Task: estimate the r²SCAN+rVV10 result for KLiCu2Te2 (P-3m1).
Answer: energy of formation -0.63 eV/atom